Computed values

| formula | case | functional | remark | free energy ΔG at 25 °C of transition state 5 (transfer of hydrogen) relative to the free reactants [kJ mol⁻¹] |
|---|---|---|---|---|
| H3PO4-induced splitting of the Si–N bond in a water-solvated silicon nitride cluster (Si(NH2)2F-NHSiH3) | 6 additional explicit H₂O, etchant at 1 mol L⁻¹, associative reaction path | PBE0-D3(BJ)/SMD//B3LYP-D4 | this method missed its lab check; in ωB97M-V/SMD it lies below a neighboring minimum, so is no barrier from that side | -64.4 |